Relaxed structures from a DFT study of these cases:
- (cyclopentadienyl)trimethoxohafnium adsorbed on a full inhibitor layer of acetylacetone (enol) (bound by Hacac + OH* → C5H7O2* + H2O; 3.3 per nm²) on amorphous HfO2 with 6.7 OH per nm²
- the reaction [C5H7O2]* + HfCp(OMe)3 → OMe* + [C5H7O2]Hf(C5H5)(OMe)2* (HfCp(OMe)3 = (cyclopentadienyl)trimethoxohafnium) at a full inhibitor layer of acetylacetone (enol) (bound by Hacac + OH* → C5H7O2* + H2O; 3.3 per nm²) on amorphous HfO2 with 6.7 OH per nm²
- the reaction O-H* + HfCp(OMe)3 → O-Hf(C5H5)(OMe)2* + MeOH (HfCp(OMe)3 = (cyclopentadienyl)trimethoxohafnium) at a full inhibitor layer of acetylacetone (enol) (bound by Hacac + OH* → C5H7O2* + H2O; 3.3 per nm²) on amorphous HfO2 with 6.7 OH per nm²
- the reaction O-H* + HfCp(OMe)3 → O-Hf(OMe)3* + CpH (HfCp(OMe)3 = (cyclopentadienyl)trimethoxohafnium) at a full inhibitor layer of acetylacetone (enol) (bound by Hacac + OH* → C5H7O2* + H2O; 3.3 per nm²) on amorphous HfO2 with 6.7 OH per nm²
- (cyclopentadienyl)trimethoxohafnium adsorbed on a full inhibitor layer of acetylacetone (enol) (bound by Hacac + OH* → C5H7O2* + H2O; 3.3 per nm²), less one molecule per cell, on amorphous HfO2 with 6.7 OH per nm²
- the reaction O-H* + HfCp(OMe)3 → O-Hf(C5H5)(OMe)2* + MeOH (HfCp(OMe)3 = (cyclopentadienyl)trimethoxohafnium) at a full inhibitor layer of acetylacetone (enol) (bound by Hacac + OH* → C5H7O2* + H2O; 3.3 per nm²), less one molecule per cell, on amorphous HfO2 with 6.7 OH per nm²
- the reaction [C5H7O2]* + HfCp(OMe)3 → OMe* + [C5H7O2]Hf(C5H5)(OMe)2* (HfCp(OMe)3 = (cyclopentadienyl)trimethoxohafnium) at a full inhibitor layer of acetylacetone (enol) (bound by Hacac + OH* → C5H7O2* + H2O; 3.3 per nm²), less one molecule per cell, on amorphous HfO2 with 6.7 OH per nm²
- the reaction O-H* + HfCp(OMe)3 → O-Hf(OMe)3* + CpH (HfCp(OMe)3 = (cyclopentadienyl)trimethoxohafnium) at a full inhibitor layer of acetylacetone (enol) (bound by Hacac + OH* → C5H7O2* + H2O; 3.3 per nm²), less one molecule per cell, on amorphous HfO2 with 6.7 OH per nm²

They can include metastable forms and reference structures, such as a clean host or a free molecule. Learned potentials proposed many of the starting structures, and made any amorphous part.

A slab (C28H52Hf29O70), relaxed in r2SCAN+rVV10 with the first 49 atoms held:
179
Lattice="11.0452 0 0 -0.3012 10.8186 0 0 0 32.5" pbc="T T F"
H 3.936 6.808 6
O 4.147 7.473 6.655
H 0.503 1.544 7.021
H 2.618 3.776 7.005
O 1.034 0.885 7.479
O 1.971 3.436 7.627
H 6.892 8.544 7.691
O 1.544 9.102 7.87
O 9.528 8.735 8.066
Hf 3.057 7.979 8.209
H 4.377 10.627 8.22
O 2.018 6.307 8.3
O 4.565 9.685 8.312
O 6.901 8.257 8.61
Hf -0.088 9.996 8.559
O 10.165 4.413 8.75
Hf 2.333 1.742 8.914
O 4.261 1.958 8.916
Hf 1.026 4.792 8.981
H 6.879 6.044 8.958
O 9.872 0.572 9.287
O 6.962 5.309 9.578
O 7.571 2.533 9.751
Hf 8.725 8.243 9.782
O 1.72 0.124 9.932
Hf 5.617 9.168 10.042
O 1.548 3.061 10.13
Hf 8.717 4.309 10.109
O 3.958 7.954 10.117
Hf 5.618 2.347 10.356
O 9.403 6.454 10.389
O 10.53 9.066 10.431
O 5.564 0.263 10.567
Hf 8.797 1.012 10.78
O 7.66 9.826 10.836
O 0.983 5.385 10.872
O 5.046 4.194 10.951
O 6.887 7.56 10.973
O 9.74 2.813 11.216
Hf 6.206 5.764 11.69
O 1.466 8.172 11.661
Hf 0.733 10.249 11.7
Hf -0.152 6.857 11.828
Hf 0.517 3.438 11.92
O 7.726 4.499 11.956
O 4.279 2.079 12.061
O 6.846 1.814 12.203
Hf 3.387 7.977 12.179
O 5.192 9.052 12.168
O 9.984 0.179 12.238
O 1.016 1.499 12.357
O 4.184 6.153 12.371
O 10.278 5.05 12.574
O 2.795 10.192 12.603
Hf 5.179 0.314 12.689
Hf 4.039 3.957 12.792
O 9.4 8.114 12.777
Hf 7.347 8.695 12.786
O 2.045 4.134 13.147
O 6.782 6.865 13.493
Hf 7.41 3.176 13.603
O 5.78 4.33 13.61
O 6.667 10.448 13.592
O 0.439 9.907 13.708
O 0.411 6.863 13.894
Hf 10.728 1.07 13.962
O -0.072 3.153 14.153
O 8.817 1.754 14.303
O 3.002 8.123 14.278
Hf 10.249 5.132 14.55
O 4.379 0.216 14.635
O 3.786 2.817 14.573
O 8.285 4.754 14.715
Hf 10.11 8.598 14.697
Hf 2.224 10.132 14.701
O 7.937 8.694 14.873
Hf 1.863 3.337 15.03
O 1.499 1.242 15.068
O 6.509 1.862 15.152
H 4.974 6.624 15.21
Hf 7.898 0.19 15.293
O 3.22 5.316 15.3
O 9.614 10.502 15.324
Hf 7.503 6.635 15.433
Hf 1.842 6.861 15.379
O 9.569 6.813 15.575
O 0.774 4.979 15.824
O 0.954 8.665 15.856
Hf 4.715 1.762 15.974
O 5.465 6.479 16.037
O 6.044 10.307 16.598
H 6.389 3.97 16.736
O 3.147 0.226 16.837
O 5.45 3.692 16.766
O 2.972 3.146 16.89
Hf 4.076 5.13 17.074
O 7.558 5.159 17.092
H 0.478 0.611 17.264
O 2.734 6.829 17.315
O 7.87 7.787 17.334
O 8.527 0.848 17.363
H 0.673 9.801 17.533
H 3.994 9.271 17.602
H 2.587 2.972 17.759
H 5.196 8.02 17.835
C 5.982 9.944 17.828
C 2.472 0.419 17.923
C 0.757 10.806 17.954
O 5.102 1.563 18.146
H 2.575 7.396 18.07
H 9.546 9.432 18.125
H 8.732 3.057 18.206
C 8.196 5.093 18.187
C 8.729 7.462 18.205
C 4.883 9.01 18.171
C 8.228 0.432 18.523
H 10.678 8.16 18.622
O 5.284 5.938 18.729
C 8.893 6.172 18.714
C 9.653 8.528 18.716
C 6.878 10.371 18.798
H 7.185 3.387 18.942
C 8.209 3.765 18.854
O 3.016 4.547 18.919
H 0.64 0.055 18.956
C 3.017 1.001 19.069
C 4.338 1.473 19.144
H 4.669 8.982 19.24
H 9.911 1.486 19.347
H 9.568 6.013 19.547
C 9.062 0.9 19.689
H 8.688 3.798 19.831
H 9.476 8.754 19.77
H 1.632 9.172 19.789
H 6.729 10.044 19.819
H 2.395 1.036 19.954
C 5.093 6.193 19.954
H 6.654 7.646 19.97
C 3.02 4.914 20.137
H 9.425 0.049 20.269
H 8.456 1.508 20.364
H 5.16 2.975 20.401
C 4.901 1.914 20.464
H 0.964 4.552 20.527
H 5.829 1.367 20.649
C 3.98 5.757 20.687
C 6.166 6.965 20.665
C 1.828 8.782 20.777
H 2.036 3.24 20.979
C 1.932 4.328 20.983
H 6.929 6.264 21.016
H 0.309 7.17 20.999
H 4.204 1.764 21.288
H 10.805 2.407 21.398
C 1.132 7.731 21.419
H 5.765 7.502 21.526
H 3.501 10.073 21.469
H 3.898 6.038 21.727
H 7.939 9.086 21.735
C 2.818 9.261 21.67
O 0.92 0.762 21.838
H 8.916 7.611 21.813
H 1.953 4.693 22.008
C 0.034 1.784 22.253
C 8.652 8.529 22.352
O 9.779 9.306 22.611
H 10.152 1.379 22.681
C 1.687 7.562 22.709
Hf 0.584 9.816 22.712
C 2.731 8.506 22.863
H 0.509 2.42 23.009
H 8.152 8.25 23.286
H 1.353 6.856 23.458
H 3.338 8.642 23.747
O 0.823 10.255 24.567
C 1.433 10.344 25.815
H 2.203 0.507 25.946
H 2.207 9.577 25.935
H 0.695 10.21 26.612

A slab (C28H52Hf29O70), relaxed in r2SCAN+rVV10 with the first 49 atoms held:
179
Lattice="11.0452 0 0 -0.3012 10.8186 0 0 0 32.5" pbc="T T F"
H 3.936 6.808 6
O 4.147 7.473 6.655
H 0.503 1.544 7.021
H 2.618 3.776 7.005
O 1.034 0.885 7.479
O 1.971 3.436 7.627
H 6.892 8.544 7.691
O 1.544 9.102 7.87
O 9.528 8.735 8.066
Hf 3.057 7.979 8.209
H 4.377 10.627 8.22
O 2.018 6.307 8.3
O 4.565 9.685 8.312
O 6.901 8.257 8.61
Hf -0.088 9.996 8.559
O 10.165 4.413 8.75
Hf 2.333 1.742 8.914
O 4.261 1.958 8.916
Hf 1.026 4.792 8.981
H 6.879 6.044 8.958
O 9.872 0.572 9.287
O 6.962 5.309 9.578
O 7.571 2.533 9.751
Hf 8.725 8.243 9.782
O 1.72 0.124 9.932
Hf 5.617 9.168 10.042
O 1.548 3.061 10.13
Hf 8.717 4.309 10.109
O 3.958 7.954 10.117
Hf 5.618 2.347 10.356
O 9.403 6.454 10.389
O 10.53 9.066 10.431
O 5.564 0.263 10.567
Hf 8.797 1.012 10.78
O 7.66 9.826 10.836
O 0.983 5.385 10.872
O 5.046 4.194 10.951
O 6.887 7.56 10.973
O 9.74 2.813 11.216
Hf 6.206 5.764 11.69
O 1.466 8.172 11.661
Hf 0.733 10.249 11.7
Hf -0.152 6.857 11.828
Hf 0.517 3.438 11.92
O 7.726 4.499 11.956
O 4.279 2.079 12.061
O 6.846 1.814 12.203
Hf 3.387 7.977 12.179
O 5.192 9.052 12.168
O 9.987 0.179 12.236
O 1.018 1.5 12.358
O 4.183 6.154 12.369
O 10.279 5.05 12.579
O 2.796 10.193 12.607
Hf 5.178 0.314 12.69
Hf 4.039 3.957 12.79
O 9.399 8.114 12.777
Hf 7.346 8.694 12.788
O 2.045 4.135 13.146
O 6.781 6.866 13.498
Hf 7.409 3.177 13.604
O 5.78 4.332 13.607
O 6.666 10.449 13.594
O 0.439 9.905 13.707
O 0.405 6.865 13.895
Hf 10.731 1.07 13.961
O -0.069 3.153 14.155
O 8.819 1.755 14.296
O 3.005 8.119 14.276
O 4.384 0.209 14.642
O 3.786 2.811 14.564
Hf 10.247 5.132 14.555
O 8.283 4.754 14.726
Hf 10.11 8.597 14.696
Hf 2.223 10.129 14.702
O 7.937 8.695 14.874
Hf 1.864 3.336 15.027
O 1.502 1.237 15.069
O 6.506 1.865 15.149
Hf 7.903 0.195 15.29
O 3.217 5.311 15.298
H 4.964 6.7 15.251
O 9.616 10.503 15.323
Hf 7.504 6.641 15.439
Hf 1.841 6.863 15.375
O 9.568 6.813 15.581
O 0.777 4.98 15.825
O 0.952 8.664 15.851
Hf 4.711 1.761 15.971
O 5.465 6.5 16.06
O 6.084 10.319 16.635
H 6.382 3.977 16.724
O 3.147 0.2 16.844
O 5.446 3.696 16.76
O 2.985 3.121 16.876
Hf 4.07 5.133 17.065
O 7.532 5.185 17.102
H 0.475 0.496 17.233
O 8.562 0.911 17.339
O 2.77 6.873 17.288
O 7.881 7.805 17.339
H 0.708 9.717 17.597
H 2.583 2.95 17.738
H 4.054 9.323 17.719
C 2.468 0.39 17.927
H 5.251 8.055 17.898
C 6.051 9.982 17.872
H 2.634 7.471 18.023
C 0.763 10.745 17.962
O 5.089 1.562 18.15
C 8.1 5.119 18.236
H 9.577 9.406 18.178
H 8.429 3.045 18.281
C 8.688 7.472 18.254
C 4.961 9.047 18.252
C 8.296 0.508 18.511
O 2.905 4.585 18.839
O 5.225 5.893 18.792
C 8.802 6.183 18.782
C 9.589 8.53 18.82
C 6.958 10.439 18.819
C 8.002 3.81 18.931
H 10.606 8.134 18.875
H 0.628 0.037 18.952
C 3.003 0.993 19.067
C 4.322 1.472 19.144
H 6.948 3.545 19.055
H 9.923 1.683 19.29
H 4.786 9.016 19.328
C 9.161 0.995 19.648
H 9.412 6.025 19.664
H 9.284 8.819 19.829
H 6.833 10.122 19.847
H 8.508 3.813 19.895
H 2.387 1.039 19.956
C 2.779 5.051 20.015
C 4.949 6.18 19.995
H 1.524 9.213 19.972
H 9.646 0.152 20.143
H 0.671 5.02 20.147
H 6.554 7.578 20.159
H 8.552 1.493 20.407
C 4.866 1.929 20.468
H 4.94 3.022 20.457
H 5.878 1.536 20.59
C 3.736 5.858 20.626
H 1.448 3.552 20.715
C 1.522 4.642 20.722
C 6.025 6.864 20.79
C 1.752 8.842 20.961
H 6.761 6.115 21.099
H 4.232 1.628 21.301
H 0.09 7.414 21.358
H 3.611 9.951 21.472
H 3.566 6.198 21.638
H 1.472 5.013 21.743
H 5.624 7.35 21.68
C 1.003 7.886 21.69
C 2.864 9.223 21.752
H 7.985 10.011 21.937
H 8.718 8.401 22.075
O 1.643 1.094 22.529
C 8.69 9.406 22.518
O 9.951 9.999 22.518
H 2.798 2.786 22.754
C 1.638 7.691 22.935
Hf 0.792 10.084 22.91
C 2.789 8.522 22.975
C 1.97 2.258 23.24
H 1.113 2.938 23.275
H 8.303 9.318 23.54
H 1.296 7.045 23.731
H 3.474 8.613 23.805
H 2.265 2.025 24.27
O 0.853 10.053 24.832
H 1.842 8.582 25.888
C 1.224 9.475 26.044
H 0.337 9.182 26.616
H 1.797 10.186 26.647

A slab (C28H52Hf29O70), relaxed in r2SCAN+rVV10 with the first 49 atoms held:
179
Lattice="11.0452 0 0 -0.3012 10.8186 0 0 0 32.5" pbc="T T F"
H 3.936 6.808 6
O 4.147 7.473 6.655
H 0.503 1.544 7.021
H 2.618 3.776 7.005
O 1.034 0.885 7.479
O 1.971 3.436 7.627
H 6.892 8.544 7.691
O 1.544 9.102 7.87
O 9.528 8.735 8.066
Hf 3.057 7.979 8.209
H 4.377 10.627 8.22
O 2.018 6.307 8.3
O 4.565 9.685 8.312
O 6.901 8.257 8.61
Hf -0.088 9.996 8.559
O 10.165 4.413 8.75
Hf 2.333 1.742 8.914
O 4.261 1.958 8.916
Hf 1.026 4.792 8.981
H 6.879 6.044 8.958
O 9.872 0.572 9.287
O 6.962 5.309 9.578
O 7.571 2.533 9.751
Hf 8.725 8.243 9.782
O 1.72 0.124 9.932
Hf 5.617 9.168 10.042
O 1.548 3.061 10.13
Hf 8.717 4.309 10.109
O 3.958 7.954 10.117
Hf 5.618 2.347 10.356
O 9.403 6.454 10.389
O 10.53 9.066 10.431
O 5.564 0.263 10.567
Hf 8.797 1.012 10.78
O 7.66 9.826 10.836
O 0.983 5.385 10.872
O 5.046 4.194 10.951
O 6.887 7.56 10.973
O 9.74 2.813 11.216
Hf 6.206 5.764 11.69
O 1.466 8.172 11.661
Hf 0.733 10.249 11.7
Hf -0.152 6.857 11.828
Hf 0.517 3.438 11.92
O 7.726 4.499 11.956
O 4.279 2.079 12.061
O 6.846 1.814 12.203
Hf 3.387 7.977 12.179
O 5.192 9.052 12.168
O 9.983 0.179 12.238
O 1.016 1.499 12.357
O 4.185 6.153 12.372
O 10.279 5.05 12.574
O 2.794 10.192 12.604
Hf 5.178 0.313 12.69
Hf 4.038 3.956 12.791
O 9.399 8.115 12.778
Hf 7.348 8.695 12.786
O 2.044 4.135 13.148
O 6.782 6.866 13.494
Hf 7.409 3.174 13.605
O 5.779 4.327 13.61
O 6.666 10.448 13.593
O 0.438 9.907 13.707
O 0.409 6.863 13.895
Hf 10.727 1.07 13.962
O -0.073 3.153 14.152
O 8.816 1.751 14.307
O 3.003 8.121 14.277
Hf 10.249 5.133 14.549
O 4.378 0.215 14.636
O 3.783 2.816 14.571
O 8.286 4.753 14.713
Hf 10.112 8.597 14.698
Hf 2.222 10.129 14.701
O 7.937 8.694 14.877
Hf 1.861 3.336 15.029
O 1.497 1.24 15.07
O 6.507 1.858 15.153
H 4.974 6.633 15.213
Hf 7.899 0.185 15.296
O 3.223 5.318 15.3
O 9.615 10.501 15.325
Hf 7.502 6.637 15.433
Hf 1.843 6.859 15.379
O 9.566 6.813 15.575
O 0.776 4.978 15.821
O 0.955 8.664 15.852
Hf 4.712 1.763 15.972
O 5.464 6.482 16.039
O 6.048 10.295 16.604
H 6.386 3.975 16.736
O 3.14 0.217 16.838
O 5.448 3.694 16.762
O 2.97 3.149 16.891
Hf 4.076 5.132 17.075
O 7.559 5.159 17.082
H 0.465 0.517 17.254
O 2.735 6.832 17.315
O 7.86 7.78 17.344
O 8.531 0.839 17.366
H 3.983 9.296 17.637
H 0.703 9.735 17.596
H 2.583 2.967 17.757
H 5.175 8.026 17.808
C 5.982 9.943 17.836
C 2.467 0.405 17.926
C 0.761 10.76 17.972
O 5.093 1.561 18.14
H 8.718 3.031 18.131
H 2.57 7.403 18.065
H 9.592 9.399 18.131
C 8.232 5.08 18.155
C 8.726 7.456 18.209
C 4.881 9.01 18.179
C 8.226 0.435 18.529
O 5.295 5.932 18.724
C 8.94 6.155 18.673
C 8.255 3.749 18.812
C 9.57 8.543 18.8
C 6.871 10.381 18.807
O 3.018 4.555 18.924
H 0.642 0.041 18.971
H 7.23 3.397 18.966
H 10.584 8.174 18.959
C 3.008 1.004 19.065
C 4.328 1.477 19.137
H 9.91 1.492 19.349
H 4.688 8.955 19.251
H 9.625 5.994 19.497
C 9.059 0.911 19.693
H 8.795 3.765 19.758
H 9.172 8.863 19.765
H 1.597 9.134 19.79
H 6.716 10.064 19.831
H 2.388 1.041 19.952
C 5.115 6.182 19.952
H 6.648 7.663 19.985
C 3.029 4.924 20.141
H 9.42 0.066 20.282
H 8.452 1.525 20.362
H 5.145 2.986 20.389
C 4.893 1.923 20.455
H 0.974 4.545 20.532
H 5.825 1.382 20.637
C 3.996 5.763 20.687
C 6.208 6.929 20.659
C 1.825 8.775 20.782
H 7.002 6.222 20.917
H 2.061 3.255 21.012
C 1.944 4.342 20.994
H 0.343 7.142 21.089
H 4.201 1.771 21.283
H 10.803 2.433 21.422
H 3.492 10.113 21.393
C 1.166 7.729 21.47
H 5.847 7.402 21.573
C 2.829 9.295 21.635
H 3.921 6.042 21.728
H 8.916 7.632 21.817
H 7.917 9.094 21.836
O 0.922 0.788 21.855
H 1.959 4.725 22.013
C 0.04 1.811 22.275
C 8.672 8.531 22.396
O 9.801 9.317 22.61
H 10.162 1.406 22.712
C 1.759 7.604 22.749
Hf 0.602 9.834 22.713
C 2.789 8.571 22.848
H 0.52 2.449 23.026
H 8.23 8.22 23.35
H 1.462 6.912 23.524
H 3.417 8.742 23.71
O 0.836 10.237 24.578
H 2.225 9.441 25.877
C 1.381 10.142 25.855
H 2.042 0.301 26.191
H 0.628 9.791 26.568

A slab (C20H38Hf28O67), relaxed in r2SCAN+rVV10 with the first 49 atoms held:
153
Lattice="11.0452 0 0 -0.3012 10.8186 0 0 0 30" pbc="T T F"
H 3.936 6.808 6
O 4.147 7.473 6.655
H 0.503 1.544 7.021
H 2.618 3.776 7.005
O 1.034 0.885 7.479
O 1.971 3.436 7.627
H 6.892 8.544 7.691
O 1.544 9.102 7.87
O 9.528 8.735 8.066
Hf 3.057 7.979 8.209
H 4.377 10.627 8.22
O 2.018 6.307 8.3
O 4.565 9.685 8.312
O 6.901 8.257 8.61
Hf -0.088 9.996 8.559
O 10.165 4.413 8.75
Hf 2.333 1.742 8.914
O 4.261 1.958 8.916
Hf 1.026 4.792 8.981
H 6.879 6.044 8.958
O 9.872 0.572 9.287
O 6.962 5.309 9.578
O 7.571 2.533 9.751
Hf 8.725 8.243 9.782
O 1.72 0.124 9.932
Hf 5.617 9.168 10.042
O 1.548 3.061 10.13
Hf 8.717 4.309 10.109
O 3.958 7.954 10.117
Hf 5.618 2.347 10.356
O 9.403 6.454 10.389
O 10.53 9.066 10.431
O 5.564 0.263 10.567
Hf 8.797 1.012 10.78
O 7.66 9.826 10.836
O 0.983 5.385 10.872
O 5.046 4.194 10.951
O 6.887 7.56 10.973
O 9.74 2.813 11.216
Hf 6.206 5.764 11.69
O 1.466 8.172 11.661
Hf 0.733 10.249 11.7
Hf -0.152 6.857 11.828
Hf 0.517 3.438 11.92
O 7.726 4.499 11.956
O 4.279 2.079 12.061
O 6.846 1.814 12.203
Hf 3.387 7.977 12.179
O 5.192 9.052 12.168
O 9.988 0.181 12.237
O 1.02 1.5 12.362
O 4.182 6.152 12.368
O 10.279 5.048 12.576
O 2.796 10.193 12.606
Hf 5.177 0.313 12.689
Hf 4.037 3.958 12.79
O 9.398 8.115 12.778
Hf 7.346 8.694 12.787
O 2.043 4.136 13.15
O 6.781 6.866 13.497
Hf 7.41 3.177 13.602
O 5.778 4.328 13.608
O 6.666 10.449 13.593
O 0.44 9.907 13.706
O 0.406 6.864 13.892
Hf 10.733 1.07 13.965
O -0.069 3.152 14.159
O 8.819 1.753 14.297
O 3.009 8.119 14.274
O 4.381 0.211 14.643
O 3.781 2.812 14.569
Hf 10.249 5.132 14.552
O 8.285 4.757 14.713
Hf 10.111 8.597 14.698
Hf 2.221 10.128 14.703
O 7.935 8.695 14.879
Hf 1.862 3.336 15.033
O 1.503 1.235 15.081
O 6.507 1.863 15.152
Hf 7.904 0.191 15.29
O 3.22 5.311 15.301
H 4.964 6.706 15.254
O 9.617 10.501 15.321
Hf 7.504 6.642 15.438
Hf 1.843 6.861 15.369
O 9.568 6.813 15.577
O 0.777 4.983 15.825
O 0.955 8.662 15.842
Hf 4.711 1.764 15.969
O 5.465 6.503 16.062
O 6.083 10.313 16.627
O 5.439 3.705 16.749
H 6.375 3.99 16.707
O 3.149 0.195 16.855
O 2.976 3.14 16.896
Hf 4.066 5.138 17.072
O 7.535 5.171 17.076
H 0.474 0.312 17.345
O 8.572 0.881 17.344
O 2.769 6.879 17.285
O 7.891 7.794 17.358
H 4.062 9.27 17.65
H 0.823 9.572 17.696
H 2.571 2.952 17.752
H 5.279 8.045 17.933
C 6.034 9.985 17.866
C 2.498 0.342 17.959
H 2.627 7.49 18.008
O 5.095 1.576 18.135
C 0.828 10.605 18.051
H 8.647 3.045 18.206
C 8.142 5.079 18.187
C 4.949 9.042 18.235
C 8.686 7.442 18.277
H 9.576 9.377 18.308
C 8.286 0.491 18.514
C 8.84 6.136 18.748
C 8.101 3.746 18.84
O 5.259 5.886 18.78
C 6.928 10.449 18.821
H 7.071 3.38 18.874
O 2.91 4.627 18.882
C 9.504 8.505 18.951
C 3.031 0.987 19.08
C 4.333 1.508 19.136
H 0.432 10.686 19.06
H 10.502 8.123 19.17
H 9.965 1.591 19.293
H 4.728 9.051 19.303
H 9.451 5.965 19.625
C 9.158 0.96 19.657
H 8.537 3.764 19.837
H 9.039 8.796 19.896
H 6.788 10.144 19.851
H 2.428 1.007 19.977
C 2.79 5.166 20.027
C 4.99 6.239 19.965
H 6.599 7.628 20.095
H 9.583 0.099 20.175
H 0.68 5.141 20.17
H 5.042 3.11 20.328
H 8.564 1.512 20.386
C 4.881 2.033 20.431
H 5.857 1.575 20.609
C 3.755 6 20.593
C 6.09 6.907 20.736
C 1.535 4.824 20.772
H 1.463 3.737 20.87
H 6.835 6.152 21.005
H 4.221 1.848 21.277
H 3.598 6.375 21.595
H 5.725 7.385 21.643
H 1.487 5.286 21.757

A slab (C28H52Hf29O70), relaxed in r2SCAN+rVV10 with the first 49 atoms held:
179
Lattice="11.0452 0 0 -0.3012 10.8186 0 0 0 32.5" pbc="T T F"
H 3.936 6.808 6
O 4.147 7.473 6.655
H 0.503 1.544 7.021
H 2.618 3.776 7.005
O 1.034 0.885 7.479
O 1.971 3.436 7.627
H 6.892 8.544 7.691
O 1.544 9.102 7.869
O 9.528 8.735 8.066
Hf 3.057 7.979 8.209
H 4.377 10.627 8.22
O 2.018 6.307 8.3
O 4.565 9.685 8.312
O 6.901 8.257 8.61
Hf -0.088 9.996 8.559
O 10.165 4.413 8.75
Hf 2.333 1.742 8.914
O 4.261 1.958 8.916
Hf 1.026 4.792 8.981
H 6.879 6.044 8.958
O 9.872 0.572 9.287
O 6.962 5.309 9.578
O 7.571 2.533 9.751
Hf 8.725 8.243 9.782
O 1.72 0.124 9.932
Hf 5.617 9.168 10.042
O 1.548 3.061 10.13
Hf 8.717 4.309 10.109
O 3.958 7.954 10.117
Hf 5.618 2.347 10.356
O 9.403 6.454 10.389
O 10.53 9.066 10.431
O 5.564 0.263 10.567
Hf 8.797 1.012 10.78
O 7.66 9.826 10.836
O 0.983 5.385 10.872
O 5.046 4.194 10.951
O 6.887 7.56 10.973
O 9.74 2.813 11.216
Hf 6.206 5.764 11.69
O 1.466 8.172 11.661
Hf 0.733 10.249 11.7
Hf -0.152 6.857 11.828
Hf 0.517 3.438 11.92
O 7.726 4.499 11.956
O 4.279 2.079 12.061
O 6.846 1.814 12.203
Hf 3.387 7.977 12.179
O 5.192 9.052 12.168
O 9.964 0.188 12.248
O 1 1.505 12.349
O 4.168 6.151 12.357
O 10.267 5.033 12.6
O 2.77 10.168 12.585
Hf 5.186 0.315 12.661
Hf 4.025 3.961 12.782
O 9.397 8.107 12.761
Hf 7.356 8.727 12.773
O 2.049 4.158 13.201
O 6.8 6.878 13.447
Hf 7.355 3.188 13.641
O 5.763 4.398 13.601
O 6.659 10.481 13.594
O 0.403 9.882 13.688
O 0.414 6.823 13.902
Hf 10.73 1.071 13.965
O -0.042 3.139 14.237
O 8.8 1.788 14.288
O 3.053 8.074 14.277
O 3.831 2.823 14.549
O 4.367 0.119 14.583
Hf 10.233 5.104 14.573
Hf 10.086 8.57 14.689
Hf 2.17 10.068 14.696
O 8.255 4.722 14.828
O 7.92 8.703 14.85
O 1.547 1.168 15.003
Hf 1.93 3.276 15.113
O 6.418 1.97 15.198
H 4.846 7.575 15.214
Hf 7.913 0.25 15.284
O 9.603 10.499 15.304
Hf 7.393 6.651 15.364
Hf 1.888 6.827 15.371
O 9.494 6.795 15.543
O 3.337 5.296 15.607
O 0.921 8.596 15.785
Hf 4.583 1.567 15.919
O 0.809 5.007 15.858
O 5.397 7.16 15.897
O 6.08 10.468 16.598
O 2.873 10.738 16.755
O 2.847 2.631 16.852
O 6.534 5.309 17.057
Hf 4.328 5.776 17.237
H 0.568 0.024 17.319
O 8.634 1.034 17.265
O 2.786 7.164 17.288
O 7.782 7.716 17.295
H 0.843 4.935 17.494
H 3.053 3.291 17.574
H 10.016 3.752 17.553
H 4.246 9.145 17.609
H 0.855 9.284 17.808
C 6.137 10.081 17.826
C 2.597 0.022 17.916
O 5.062 1.614 18.002
H 0.33 2.667 17.983
H 7.129 2.876 18.014
C 7.343 4.979 18.046
C 8.505 7.143 18.148
C 0.907 10.344 18.058
H 2.432 7.333 18.183
H 5.592 8.166 18.166
C 10.798 3.546 18.288
C 5.108 9.135 18.263
C 8.449 0.535 18.419
O 0.616 4.68 18.43
O 3.418 4.51 18.46
C 8.379 5.774 18.474
H 9.514 8.98 18.53
C 7.04 3.704 18.72
H 10.519 7.509 18.66
C 7.124 10.457 18.721
C 9.538 7.949 18.871
C 3.237 0.535 19.029
C 4.441 1.242 19.049
H 5.996 3.731 19.045
H 0.529 10.531 19.058
H 10.338 1.215 19.17
O 5.04 6.424 19.237
H 10.353 3.368 19.261
H 9.022 5.39 19.253
H 4.832 9.266 19.305
C 9.361 0.931 19.544
H 7.684 3.539 19.581
H 7.064 10.059 19.726
O 2.263 6.85 19.873
H 2.733 0.422 19.973
H 9.407 7.901 19.956
H 8.949 1.789 20.083
Hf 2.215 4.628 20.105
H 9.46 0.12 20.266
H 6.101 1.606 20.336
C 5.013 1.638 20.372
C 5.118 6.839 20.426
O 1.668 2.813 20.468
H 1.313 9.178 20.519
H 4.701 2.667 20.593
H 0.018 6.316 20.569
H 7.196 7.19 20.723
C 2.797 7.688 20.704
H 0.969 0.92 20.872
H 6.688 5.541 21.03
H 9.224 4.42 21.087
C 4.131 7.633 21.062
H 4.644 0.997 21.173
C 6.399 6.584 21.162
O 3.768 4.617 21.301
C 0.096 5.547 21.322
C 1.87 8.689 21.32
C 1.35 1.813 21.384
C 10.12 4.619 21.66
H 1.135 8.175 21.945
H 4.444 8.207 21.927
H 2.394 9.439 21.911
H 2.234 1.518 21.967
H 0.583 2.16 22.079
H 6.322 6.811 22.223
C 1.057 5.507 22.38
H 1.9 6.17 22.523
C 4.154 4.404 22.624
H 5.141 3.924 22.666
C 10.443 4.028 22.884
H 3.436 3.771 23.157
H 4.224 5.358 23.164
C 0.626 4.557 23.32
H 9.864 3.27 23.394
H 1.148 4.288 24.228
